With r2SCAN+U, we obtain for BaCeCl6Na (P-31c) a volume per atom of 33 Å³ per atom.

With r2SCAN+U, we obtain for LaCoF7 (P21/c) a second-order elastic constant C46 of -17.2 GPa.

With r2SCAN+rVV10, we obtain for Au2Br7Tl3 (I4/mmm) an abs. cross section per particle volume (small sphere in water, 400–700 nm) of 10 μm²/μm³ and an abs. cross section per particle volume (small sphere in water, 700–1350 nm) of 22 μm²/μm³.

Calculations on ScRuPdSn (F-43m) with r2SCAN yield a magnitude of the Ru spin magnetic moment with spin-orbit coupling of 0.16 μ_B and a net spin magnetisation including spin-orbit coupling of 0.23 μB per formula unit.